Calculated properties

compound & system & theory & remark & initial-state O 1s binding-energy shift (relative to its element's mean in the defect-free film) [eV] & initial-state O 1s binding-energy shift (relative to the same atom without the defect) [eV] \\
\hline
non-crystalline In–Ga–Zn oxide with [In]:[Ga]:[Zn] = 5:1:3 & O atom (bonded to 4 In; to 3 In without the defect; 2.97 Å from the defect) at an O vacancy holding one H (charge -1; as H on metal; the missing O was bonded to 2 In and 2 Zn; nearest metals In at 1.7 Å, In at 2.0 Å, Zn at 2.3 Å, Zn at 2.9 Å and Ga at 3.6 Å) & DFT (r2SCAN) & not checked against measurements; a learned potential made the glass; it may ionize in a larger cell; metals trap two of the electrons, and in HSE06 such forms are almost never as stable as charge +1; without the cell's charged background, about 0.2 eV higher per unit of positive charge; with the core hole its sign may differ & 0.00 & 0.35 \\
amorphous oxide of In and Zn in the atomic ratio 2:1 & O atom (bonded to 3 In and 1 Zn; 3.55 Å from the defect) at interstitial H (charge -1; as H on metal; nearest metals In at 1.9 Å, In at 2.0 Å, Zn at 2.9 Å, In at 3.1 Å and In at 3.1 Å) & DFT (r2SCAN) & not checked against measurements; a learned potential made the glass; usually not the lowest form at this charge; without the cell's charged background, about 0.2 eV higher per unit of positive charge; with the core hole its sign may differ & -0.04 & 0.02 \\
amorphous oxide of Ga and Zn in the atomic ratio 5:1 & O atom (bonded to 2 Ga and 1 Zn; 3.11 Å from the defect) at an O vacancy (charge +2; the missing O was bonded to 3 Ga; nearest metals Ga at 1.8 Å, Ga at 1.9 Å, Ga at 2.6 Å, Ga at 3.2 Å and Ga at 3.3 Å) & DFT (r2SCAN) & not checked against measurements; a learned potential made the glass; includes a lasting rearrangement of the glass; without the cell's charged background, about 0.2 eV higher per unit of positive charge; with the core hole its sign may differ & -0.39 & -0.10 \\
amorphous oxide of In and Ga in the atomic ratio 3:1 & O atom (of a hydroxyl; neighbours In at 2.21 Å (which has 5 O), In at 2.24 Å (6 O), In at 2.25 Å (6 O); H at 0.970 Å; 0.97 Å from the defect) at an O vacancy holding two H (charge +2; as one H on metal and a hydroxyl; the missing O was bonded to 3 In and 1 Ga; nearest metals In at 2.1 Å, Ga at 2.2 Å, In at 2.2 Å, In at 2.5 Å and In at 3.4 Å) & DFT (r2SCAN) & not checked against measurements; a learned potential made the glass; without the cell's charged background, about 0.2 eV higher per unit of positive charge; with the core hole its sign may differ & 1.42 & 2.05 \\